Computed values

ordered InTeBr0.5Cl0.5 (space group Pm) by r2SCAN+rVV10 -> heat of formation -0.76 eV/atom